First-principles data

Compound & Space group & System & Method & Remark & Result \\
\hline
monoclinic NbNiO4(001) surface & P2/c, #13 & 9.9-Å-thick slab & r2SCAN+rVV10 & - & ionization energy 7.6 eV \\
orthorhombic ordered Zr0.5Ti0.5Si2 & F222, #22 & - & PBE & - & density of states within about 0.2 eV of the Fermi level 0.357 states/eV per atom \\
hexagonal MoN(11-20) surface & P6_3/mmc, #194 & 7.1-Å-thick slab & SevenNet-l3i5 (machine-learned potential) & - & surface energy 2.1 J/m2 \\
wurtzite GaN & - & substitutional antimony on the gallium site (Sb_Ga), biaxial ε_∥ = +0.75% on (0001), doping level 1/18 & r2SCAN & doubtful: it includes the strain energy of another functional's geometry & substitution energy 4.7 eV \\
monoclinic Ni3OsB4 & Pm, #6 & - & PET-OMat-S (machine-learned potential) & - & volume 9 Å³/atom \\
ε-GaTe & - & atomically thin sheet, number of layers: 2 & rev-vdW-DF2 & doubtful & electron affinity 4.2 eV \\
In2Ga2As3Sb & P3m1 & neutral As-on-Ga antisite (next to 4 As), 32-atom cell & LDA & - & computed gap between filled and empty levels 0.000 eV \\
cubic ReLiSrBaO6 & F-43m, #216 & - & LDA & doubtful & hole mass (harmonic mean over directions) 1.689 m_e \\